DFT results

r2SCAN+rVV10 gives scandium monotelluride (ScTe) in No. 225 a ħω_p,a of 5.19 eV, an ω_p,b of 5.19 eV, a c-axis plasma frequency of 5.19 eV and a maximum directional plasma frequency ω_p,max of 5.19 eV.

r2SCAN+rVV10 gives Sb2O3F3 in No. 155 a ħω_p,a of 2.24 eV, an ω_p,b of 2.24 eV, a c-axis plasma frequency of 2.51 eV and a maximum directional plasma frequency ω_p,max of 2.51 eV.

r2SCAN+rVV10 predicts that Sn2GaGe2 in No. 82 has a ħω_p,a of 7.35 eV, an ω_p,b of 7.35 eV, a c-axis plasma frequency of 7.85 eV and a maximum directional plasma frequency ω_p,max of 7.85 eV.

r2SCAN+rVV10 predicts that In4Tl in No. 87 has a ħω_p,a of 9.04 eV, an ω_p,b of 9.04 eV, a c-axis plasma frequency of 9.15 eV and a maximum directional plasma frequency ω_p,max of 9.15 eV.

r2SCAN+rVV10 gives Ba2CdTaO6 in Fm-3m a ħω_p,a of 3.03 eV, an ω_p,b of 3.03 eV, a c-axis plasma frequency of 3.03 eV and a maximum directional plasma frequency ω_p,max of 3.03 eV.

r2SCAN+rVV10 gives Zr2Se3 in No. 148 a ħω_p,a of 3.31 eV, an ω_p,b of 3.31 eV, a c-axis plasma frequency of 1.21 eV and a maximum directional plasma frequency ω_p,max of 3.31 eV.

r2SCAN+rVV10 gives InZn in No. 166 a ħω_p,a of 10.72 eV, an ω_p,b of 10.72 eV, a c-axis plasma frequency of 8.30 eV and a maximum directional plasma frequency ω_p,max of 10.72 eV.

r2SCAN+rVV10 predicts that NaScSe in P4/nmm has a ħω_p,a of 2.12 eV, an ω_p,b of 2.12 eV, a c-axis plasma frequency of 1.26 eV and a maximum directional plasma frequency ω_p,max of 2.12 eV.

r2SCAN+rVV10 gives SnIn in No. 123 a ħω_p,a of 10.75 eV, an ω_p,b of 10.75 eV, a c-axis plasma frequency of 9.64 eV and a maximum directional plasma frequency ω_p,max of 10.75 eV.

r2SCAN+rVV10 gives TaMgBa2O6 in No. 225 a ħω_p,a of 1.84 eV, an ω_p,b of 1.84 eV, a c-axis plasma frequency of 1.84 eV and a maximum directional plasma frequency ω_p,max of 1.84 eV.

r2SCAN+rVV10 gives BiSb2Te in R3m a ħω_p,a of 8.70 eV, an ω_p,b of 8.70 eV, a c-axis plasma frequency of 9.00 eV and a maximum directional plasma frequency ω_p,max of 9.00 eV.

r2SCAN+rVV10 gives NiTiSb in No. 216 a ħω_p,a of 2.41 eV, an ω_p,b of 2.41 eV, a c-axis plasma frequency of 2.41 eV and a maximum directional plasma frequency ω_p,max of 2.41 eV.

DFT (r2SCAN) gives Al2CN in Pm a ħω_p,a of 0.49 eV, an ω_p,b of 6.11 eV and a c-axis plasma frequency of 0.45 eV.

r2SCAN+rVV10 gives BiSn in No. 225 a ħω_p,a of 9.32 eV, an ω_p,b of 9.32 eV, a c-axis plasma frequency of 9.32 eV and a maximum directional plasma frequency ω_p,max of 9.32 eV.

r2SCAN+rVV10 gives SnAg2 in No. 164 a ħω_p,a of 8.35 eV, an ω_p,b of 8.35 eV, a c-axis plasma frequency of 7.25 eV and a maximum directional plasma frequency ω_p,max of 8.35 eV.

DFT (r2SCAN) gives Ta2In2CS2 in R-3m a ħω_p,a of 6.85 eV, an ω_p,b of 6.85 eV, a c-axis plasma frequency of 2.57 eV and an average plasma frequency parallel to the layers calculated with r2SCAN of 6.85 eV.

r2SCAN+rVV10 predicts that LiIn2S4 in Fd-3m has a ħω_p,a of 1.60 eV, an ω_p,b of 1.60 eV, a c-axis plasma frequency of 1.60 eV and a maximum directional plasma frequency ω_p,max of 1.60 eV.

r2SCAN+rVV10 gives Al2HgAg2 in No. 139 a ħω_p,a of 8.87 eV, an ω_p,b of 8.87 eV, a c-axis plasma frequency of 6.13 eV and a maximum directional plasma frequency ω_p,max of 8.87 eV.

r2SCAN+rVV10 gives Hg4Sb2ONF12 in No. 216 a ħω_p,a of 2.34 eV, an ω_p,b of 2.34 eV, a c-axis plasma frequency of 2.34 eV and a maximum directional plasma frequency ω_p,max of 2.34 eV.

r2SCAN+rVV10 predicts that Ca3GeCl3 in No. 221 has a ħω_p,a of 2.45 eV, an ω_p,b of 2.45 eV, a c-axis plasma frequency of 2.45 eV and a maximum directional plasma frequency ω_p,max of 2.45 eV.

r2SCAN+rVV10 predicts that HfTe in P-6m2 has a ħω_p,a of 0.84 eV, an ω_p,b of 0.84 eV, a c-axis plasma frequency of 1.00 eV and a maximum directional plasma frequency ω_p,max of 1.00 eV.

r2SCAN+rVV10 gives PbKO3 in No. 221 a ħω_p,a of 2.74 eV, an ω_p,b of 2.74 eV, a c-axis plasma frequency of 2.74 eV and a maximum directional plasma frequency ω_p,max of 2.74 eV.

r2SCAN+rVV10 predicts that Hf4S7Cl in No. 156 has a ħω_p,a of 2.65 eV, an ω_p,b of 2.65 eV, a c-axis plasma frequency of 0.59 eV and a maximum directional plasma frequency ω_p,max of 2.65 eV.

DFT (r2SCAN) predicts that Y2SrTe8Se2 in No. 115 has a ħω_p,a of 8.61 eV, an ω_p,b of 8.61 eV, a c-axis plasma frequency of 0.24 eV and an average plasma frequency parallel to the layers calculated with r2SCAN of 8.61 eV.